Simulation summary

Task: estimate the r2SCAN+rVV10 result for trigonal NaInPaCl6 in P-31c.
Answer: energy separation to the next valence band of the same spin 0.00 eV and energy distance to the opposite-spin VBM 1.33 eV

Q: What does r2SCAN give for tetragonal Ba5Si2Te in I4/mcm?
A: The shortest Si–Si distance is 2.59 Å, the shortest Ba–Si distance is 3.35 Å and the shortest Ba–Te distance is 3.71 Å.

Task: estimate the r2SCAN+U result for rhombohedral Na6CoCl8 in R-3m.
Answer: energy separation to the next valence band of the same spin 0.03 eV

Task: estimate the r2SCAN result for hexagonal Zr5MnSb3 in P-62m.
Answer: net spin moment 0.0 μ_B/atom

Q: What does r2SCAN give for monoclinic Li3Ca2TaO6 in C2/m?
A: The calculated spin-orbit-corrected direct band-gap energy is 5.10 eV.

Task: estimate the r2SCAN result for tetragonal CoPt12Zn3 in P4/mmm.
Answer: shortest Co–Pt distance 2.73 Å, shortest Pt–Pt distance 2.73 Å and shortest Pt–Zn distance 2.74 Å

Task: estimate the r2SCAN result for Au8Zn2Ga in C2/m.
Answer: unscreened Drude plasma energy 6.77 eV, minimum unscreened plasma energy over polarizations 6.24 eV, negative of the ratio of the real to the imaginary part of the permittivity at 633 nm 1.1, solar absorptivity of the opaque material 24 %, light transmittance τ_v of a 10 nm layer 29 % and width of the photon-energy range with hyperbolic dispersion 0.00 eV

Q: What does r2SCAN give for trigonal ScCu2AgGa2 in P-3m1?
A: The Ga NQCC (absolute value) is 38.0 MHz and the highest pure quadrupole resonance frequency of gallium is 19.0 MHz.

Q: What does r2SCAN give for monoclinic Y6C3Cl5 in C2/m?
A: The enthalpy of formation is -1.7 eV per atom.

Q: What does r2SCAN give for tetragonal LiPr2AgO2Se2 in P-4m2?
A: The m_h* (ab plane) is 0.64 m_0 and the hole eff. mass (c direction) is 2.2 m_0.

Task: estimate the r2SCAN result for tetragonal Nb4ZnGa in P4/mcc.
Answer: unscreened Drude plasma energy 3.52 eV, minimum unscreened plasma energy over polarizations 3.06 eV, first (lowest) plasmon energy 18.60 eV, solar absorptivity of the opaque material 40 %, light transmittance τ_v of a 10 nm layer 19 % and width of the photon-energy range with hyperbolic dispersion 0.00 eV

Task: estimate the r2SCAN result for tetragonal EuCuOSe in P4/nmm.
Answer: interband contribution to ε_2 at 3 eV 0.78 and interband contribution to ε_2 at 5 eV 7.3

Q: What does r2SCAN give for orthorhombic CaCu6Al6 in Immm?
A: The zz component of the Ca electric-field-gradient tensor in its principal axis system is -0.31 ×10²¹ V/m², the Ca quadrupolar asymmetry parameter η_Q is 0.32, the Ca NQCC (absolute value) is 0.303 MHz and the highest pure quadrupole resonance frequency of calcium is 0.064 MHz.

Task: estimate the r2SCAN result for tetragonal V3Ni12Al in P4/mmm.
Answer: shortest V–Ni distance 2.44 Å, shortest Ni–Ni distance 2.47 Å and shortest Ni–Al distance 2.49 Å

Task: estimate the r2SCAN result for tetragonal Mg4NbPd5 in P4/mmm.
Answer: shortest Mg–Pd distance 2.73 Å and shortest Nb–Pd distance 2.83 Å

Task: estimate the r2SCAN result for Ca2Pd6P in C2/m.
Answer: enthalpy of formation -0.7 eV per atom

Task: estimate the r2SCAN result for rhombohedral Ti2Ni3Sn2 in R3m.
Answer: D(E_F) 0.49 per eV per atom

Task: estimate the r2SCAN+rVV10 result for K3Sm3HfS8 in R-3m.
Answer: zz component of the K electric-field-gradient tensor in its principal axis system -1.88 ×10²¹ V/m², K quadrupolar asymmetry parameter η_Q 0.08, K NQCC (absolute value) 2.75 MHz, highest pure quadrupole resonance frequency of potassium 1.37 MHz, zz component of the Hf electric-field-gradient tensor in its principal axis system 1.79 ×10²¹ V/m² and Hf quadrupolar asymmetry parameter η_Q 0.00

Task: estimate the r2SCAN result for ScSnO2F in P4mm.
Answer: m_h* (ab plane) 1.2 m_0 and hole eff. mass (c direction) 2.9 m_0

Q: What does r2SCAN+rVV10 give for La3CoBi in I4/mcm?
A: The total DOS at the Fermi energy calculated with SOC is 0.55 per eV per atom.

Q: What does r2SCAN shifted to the HSE06 gap give for monoclinic CaYO2(O2) in Cm?
A: The calculated absorption onset relative to the band gap is 0.30 eV, the absorption threshold for vertical transitions at α = 10 μm⁻¹ is 2.67 eV, the direct-transition absorption coefficient α(589 nm) is 0.00 per μm and the ideal solar cell efficiency η (thickness L = 0.5 μm, direct absorption) is 12.6 %.

Task: estimate the r2SCAN result for Rb2K3NaF6 in C2/m.
Answer: zz component of the Rb electric-field-gradient tensor in its principal axis system 2.62 ×10²¹ V/m², Rb quadrupolar asymmetry parameter η_Q 0.07, Rb NQCC (absolute value) 8.45 MHz, highest pure quadrupole resonance frequency of rubidium 4.23 MHz, zz component of the Na electric-field-gradient tensor in its principal axis system -0.54 ×10²¹ V/m² and Na quadrupolar asymmetry parameter η_Q 0.52

Task: estimate the r2SCAN+U result for monoclinic SmMnTeO6 in Cc.
Answer: magnetic moment at the manganese sites with 4f moments omitted 3.36 Bohr magnetons

Q: What does r2SCAN give for rhombohedral Li2AgInCl6 in R3?
A: The enthalpy of formation is -1.5 eV per atom.